Computed values

a near-interface H interstitial at Al$_2$O$_3$ on Al$_{0.25}$Ga$_{0.75}$N(0001) (5.0 Å into the Al0.25Ga0.75N from interface 2, the N face, (000-1), of Al0.25Ga0.75N against Al2O3, bonded to 1 N at charge +1, bonded to 1 Al + 2 Ga at charge -1) was studied in DFT-HSE06 (remark: one site in one model; this method missed its lab check), where its a$_{iso}$ (1H, atom with the most spin, q = 0) equals 1188.9 MHz.